{"formula": "Sb1 Sc1 Se2 Te1", "sg": "P1, no. 1", "case": "Pb at the Sb position (next to 6 Se), 1 in 6", "xc": "HSE06+D3(BJ)", "substitution energy [eV]": -0.05}
{"formula": "ilmenite-type ZnSiO3", "sg": "R-3", "case": "Se substituting for Zn, 1 in 8", "xc": "r²SCAN", "substitution energy [eV]": 6.26}
{"formula": "Mo5 Nb2 Ti1", "sg": "I4/mmm, no. 139", "case": "Hf at the Ti position, 1 in 4", "xc": "HSE", "substitution energy [eV]": 0.42}
{"formula": "Co4 Ir1 Ru2 Ti1", "sg": "C2/m, no. 12", "case": "Rh at the Co position (site 1 of 3), 1 in 16", "xc": "GGA-PBEsol", "substitution energy [eV]": -0.24}
{"formula": "PbCdSe2", "sg": "R3m", "case": "P substituting for Se (3-fold site), 1 in 14", "xc": "r2SCAN+rVV10", "substitution energy [eV]": 2.40}
{"formula": "Al3 Ni1 Ta2", "sg": "R-3m, no. 166", "case": "In at the Al position, 1 in 12", "xc": "PET-OMAD-S (machine-learned potential)", "substitution energy [eV]": 1.52}
{"formula": "chalcopyrite copper indium ditelluride", "case": "Pb at the In position, 1 in 8", "xc": "PET-OMat-S (machine-learned potential)", "substitution energy [eV]": 0.73}
{"formula": "In2 Na2 S6 Si1", "sg": "Cc, no. 9", "case": "Sb at the S position (site 1 of 6), 1 in 24", "xc": "r²SCAN", "substitution energy [eV]": 2.49}